First-principles data

amorphous In-Ga-Zn oxide (In:Ga:Zn = 3:2:1), O atom (bonded to 4 In; 2.98 Å from the defect) at an O vacancy holding two H (charge +2; as one H on metal and a hydroxyl; the missing O was bonded to 3 In and 1 Ga; nearest metals In at 2.1 Å, In at 2.2 Å, Ga at 2.4 Å, In at 2.4 Å and Ga at 3.7 Å) / r2SCAN meta-GGA (remark: not checked against measurements; a learned potential made the glass; without the cell's charged background, about 0.2 eV higher per unit of positive charge; with the core hole its sign may differ) / initial-state chemical shift of the O 1s binding energy from its mean in the defect-free film: 0.03 eV / initial-state contribution to the O 1s binding energy shift, referenced to the same atom with no defect present: 0.09 eV
indium gallium oxide (amorphous, 1 In per 5 Ga), O atom (bonded to 1 In and 2 Ga; 3.23 Å from the defect) at an O vacancy (charge +2; the missing O was bonded to 1 In and 2 Ga; nearest metals Ga at 2.4 Å, Ga at 2.6 Å, In at 2.6 Å, In at 3.0 Å and Ga at 3.1 Å) / r2SCAN meta-GGA (remark: not checked against measurements; a learned potential made the glass; includes a lasting rearrangement of the glass; without the cell's charged background, about 0.2 eV higher per unit of positive charge; with the core hole its sign may differ) / initial-state chemical shift of the O 1s binding energy from its mean in the defect-free film: -0.14 eV / initial-state contribution to the O 1s binding energy shift, referenced to the same atom with no defect present: 0.21 eV
indium gallium oxide (amorphous, 1 In per 2 Ga), O atom (bonded to 2 In and 2 Ga; 4.00 Å from the defect) at interstitial H (charge -1; as H on metal; nearest metals In at 1.8 Å, Ga at 2.3 Å, Ga at 2.5 Å, In at 3.0 Å and In at 3.1 Å) / r2SCAN meta-GGA (remark: not checked against measurements; a learned potential made the glass; usually not the lowest form at this charge; without the cell's charged background, about 0.2 eV higher per unit of positive charge; with the core hole its sign may differ) / initial-state chemical shift of the O 1s binding energy from its mean in the defect-free film: 0.54 eV / initial-state contribution to the O 1s binding energy shift, referenced to the same atom with no defect present: -0.10 eV
amorphous oxide with a metal composition of In:Ga:Zn = 2:3:1, O atom (bonded to 1 In, 2 Ga and 1 Zn; 3.63 Å from the defect) at an O vacancy (charge +2; the missing O was bonded to 1 In, 1 Ga and 1 Zn; nearest metals Zn at 2.3 Å, In at 2.4 Å, Ga at 2.6 Å, In at 3.0 Å and In at 3.2 Å) / r2SCAN meta-GGA (remark: not checked against measurements; a learned potential made the glass; includes a lasting rearrangement of the glass; without the cell's charged background, about 0.2 eV higher per unit of positive charge; with the core hole its sign may differ) / initial-state chemical shift of the O 1s binding energy from its mean in the defect-free film: 0.24 eV / initial-state contribution to the O 1s binding energy shift, referenced to the same atom with no defect present: -0.09 eV
amorphous Ga-Zn oxide (Ga:Zn = 5:1), O atom (bonded to 2 Ga and 1 Zn; 2.55 Å from the defect) at interstitial H (charge +1; as a hydroxyl; nearest metals Ga at 2.5 Å, Ga at 2.5 Å, Ga at 2.8 Å, Zn at 3.1 Å and Zn at 3.3 Å) / r2SCAN meta-GGA (remark: not checked against measurements; a learned potential made the glass; without the cell's charged background, about 0.2 eV higher per unit of positive charge; with the core hole its sign may differ) / initial-state chemical shift of the O 1s binding energy from its mean in the defect-free film: -0.19 eV / initial-state contribution to the O 1s binding energy shift, referenced to the same atom with no defect present: 0.10 eV
indium gallium oxide (amorphous, 3 In per 1 Ga), O atom (bonded to 3 In and 1 Ga; 3.71 Å from the defect) at interstitial H (charge -1; as a hydroxyl; nearest metals In at 2.5 Å, In at 2.5 Å, In at 2.6 Å, In at 2.8 Å and In at 3.2 Å) / r2SCAN meta-GGA (remark: not checked against measurements; a learned potential made the glass; metals trap two of the electrons, and in HSE06 such forms are almost never as stable as charge +1; includes a lasting rearrangement of the glass; without the cell's charged background, about 0.2 eV higher per unit of positive charge; with the core hole its sign may differ) / initial-state chemical shift of the O 1s binding energy from its mean in the defect-free film: 0.40 eV / initial-state contribution to the O 1s binding energy shift, referenced to the same atom with no defect present: -0.08 eV
gallium zinc oxide (amorphous, 1 Ga per 1 Zn), O atom (bonded to 2 Ga and 1 Zn; 2.90 Å from the defect) at an O vacancy (charge +2; the missing O was bonded to 2 Ga and 1 Zn; nearest metals Zn at 2.5 Å, Ga at 2.9 Å, Ga at 2.9 Å, Zn at 2.9 Å and Ga at 3.1 Å) / r2SCAN meta-GGA (remark: not checked against measurements; a learned potential made the glass; includes a lasting rearrangement of the glass; without the cell's charged background, about 0.2 eV higher per unit of positive charge; with the core hole its sign may differ) / initial-state chemical shift of the O 1s binding energy from its mean in the defect-free film: -0.17 eV / initial-state contribution to the O 1s binding energy shift, referenced to the same atom with no defect present: -0.04 eV
amorphous Ga-Zn oxide (Ga:Zn = 2:1), O atom (bonded to 3 Ga; 2.70 Å from the defect) at an O vacancy holding one H (charge +1; as H on metal; the missing O was bonded to 2 Ga and 1 Zn; nearest metals Ga at 1.8 Å, Zn at 2.1 Å, Ga at 2.7 Å, Ga at 3.6 Å and Ga at 3.6 Å) / r2SCAN meta-GGA (remark: not checked against measurements; a learned potential made the glass; without the cell's charged background, about 0.2 eV higher per unit of positive charge; with the core hole its sign may differ) / initial-state chemical shift of the O 1s binding energy from its mean in the defect-free film: 1.10 eV / initial-state contribution to the O 1s binding energy shift, referenced to the same atom with no defect present: 0.46 eV